Computed values

indium gallium zinc oxide (ZnInGaO4) (R3m), manganese on the indium site, ordered model, charge +1, 3 unpaired electrons, no free-carrier scattering, 1e20 defects/cm³ by r²SCAN + T-matrix and Boltzmann transport (remark: this method missed its lab check on dopants that give free carriers; the defect's scattering is probably a little low; leaves out scattering by the defect's spin or reorientation; the change in the bonds probably reaches beyond the atoms calculated; the real, disordered material conducts heat much less well) => mean phonon-defect scattering rate at 0.5 THz (force-constant perturbation only) 0.0080 ns⁻¹, mean phonon-defect scattering rate at 1 THz (force-constant perturbation only) 0.12 ns⁻¹, mean phonon-defect scattering rate at 1.5 THz (force-constant perturbation only) 0.72 ns⁻¹, mean phonon-defect scattering rate at 2 THz (force-constant perturbation only) 2.4 ns⁻¹, mean phonon-defect scattering rate at 3 THz (force-constant perturbation only) 39 ns⁻¹, mean phonon-defect scattering rate at 4 THz (force-constant perturbation only) 34 ns⁻¹
3C-silicon carbide (F-43m), vanadium on the carbon site, charge +1, 2 unpaired electrons, V relaxed off the site, like an interstitial beside a vacancy, no free-carrier scattering, 1e20 defects/cm³ by HSE06 (partly with r²SCAN force constants) + T-matrix and Boltzmann transport (remark: the same calculation in r2SCAN missed its lab check on dopants that give free carriers; the defect's scattering is probably a little low; leaves out scattering by the defect's spin or reorientation) => mean phonon-defect scattering rate at 2 THz (force-constant perturbation only) 1.3 ns⁻¹, mean phonon-defect scattering rate at 3 THz (force-constant perturbation only) 21 ns⁻¹, mean phonon-defect scattering rate at 4 THz (force-constant perturbation only) 260 ns⁻¹, mean phonon-defect scattering rate at 6 THz (force-constant perturbation only) 170 ns⁻¹, mean phonon-defect scattering rate at 8 THz (force-constant perturbation only) 200 ns⁻¹, mean phonon-defect scattering rate at 12 THz (force-constant perturbation only) 160 ns⁻¹